Computed values

## Ba4GaTaO8 (Cmmm)
DFT-r2SCAN results
mass per unit volume: 7.02 g cm⁻³
energy above the lowest-energy combination of other phases: -17 meV/atom
cohesive energy of the solid: 5.96 eV atom⁻¹

## NpO4Ta (C2/c)
DFT-r2SCAN results
mass per unit volume: 10.01 g cm⁻³
energy above the lowest-energy combination of other phases: 6 meV/atom
cohesive energy of the solid: 7.31 eV atom⁻¹

## AgGaSe3Zn (C2221)
r²SCAN+rVV10 results
mass per unit volume: 5.59 g cm⁻³
energy above the lowest-energy combination of other phases: 13 meV/atom
cohesive energy of the solid: 3.27 eV atom⁻¹

## ordered Ag2Te0.5Se2.5 (P1)
r²SCAN+rVV10 results
mass per unit volume: 6.70 g cm⁻³
energy above the lowest-energy combination of other phases: 104 meV/atom
cohesive energy of the solid: 2.86 eV atom⁻¹

## Al32N (P-43m), no spin
DFT-r2SCAN results
mass per unit volume: 2.79 g cm⁻³
cohesive energy of the solid: 3.66 eV atom⁻¹
DOS(EF): 0.335 per eV per atom

## Zr5Pb3Si (P63/mcm)
DFT-r2SCAN results
mass per unit volume: 9.26 g cm⁻³
energy above the lowest-energy combination of other phases: -43 meV/atom
cohesive energy of the solid: 5.19 eV atom⁻¹
DOS(EF): 0.58 per eV per atom

## AgH7C5O2 (P21/c)
r²SCAN+rVV10 results
mass per unit volume: 2.64 g cm⁻³
energy above the lowest-energy combination of other phases: 188 meV/atom
cohesive energy of the solid: 4.55 eV atom⁻¹

## Cu4Sc3Si4 (Immm)
DFT-r2SCAN results
mass per unit volume: 5.08 g cm⁻³
energy above the lowest-energy combination of other phases: -33 meV/atom
cohesive energy of the solid: 4.86 eV atom⁻¹
DOS(EF): 0.20 per eV per atom

## AlBCu2Se4 (I-4)
DFT-r2SCAN results
mass per unit volume: 5.20 g cm⁻³
energy above the lowest-energy combination of other phases: 35 meV/atom
cohesive energy of the solid: 3.92 eV atom⁻¹

## Mg2PtSi2 (C2/m)
DFT-r2SCAN results
mass per unit volume: 5.82 g cm⁻³
energy above the lowest-energy combination of other phases: 9 meV/atom
cohesive energy of the solid: 4.21 eV atom⁻¹
DOS(EF): 0.25 per eV per atom

## HfMgSc2 (P4/mmm)
r²SCAN+rVV10 results
mass per unit volume: 5.24 g cm⁻³
energy above the lowest-energy combination of other phases: 9 meV/atom
cohesive energy of the solid: 4.25 eV atom⁻¹
DOS(EF): 0.87 per eV per atom

## InSc2Se (P63/mmc)
DFT-r2SCAN results
mass per unit volume: 5.23 g cm⁻³
energy above the lowest-energy combination of other phases: 62 meV/atom
cohesive energy of the solid: 4.37 eV atom⁻¹
DOS(EF): 0.60 per eV per atom

## BiGeTe3 (P-31m)
r²SCAN+rVV10 results
mass per unit volume: 6.48 g cm⁻³
energy above the lowest-energy combination of other phases: -28 meV/atom
cohesive energy of the solid: 3.01 eV atom⁻¹

## KBiS2 (potassium bismuth disulfide) (R-3m)
r²SCAN+rVV10 results
mass per unit volume: 4.84 g cm⁻³
energy above the lowest-energy combination of other phases: -74 meV/atom
cohesive energy of the solid: 3.36 eV atom⁻¹

## PbSnTe2 (P4/mmm)
r²SCAN+rVV10 results
mass per unit volume: 7.31 g cm⁻³
energy above the lowest-energy combination of other phases: 8 meV/atom
cohesive energy of the solid: 3.27 eV atom⁻¹

## ScInS2 (P63/mmc)
DFT-r2SCAN results
mass per unit volume: 4.13 g cm⁻³
energy above the lowest-energy combination of other phases: 42 meV/atom
cohesive energy of the solid: 4.58 eV atom⁻¹